Calculated properties

formula	case	method	shortest S-Pd bond length between adsorbate and surface [angstrom]
adsorbed H$_2$S on bare Pd(111)	molecular adsorption, coverage 0.95 nm⁻²	RPBE	2.36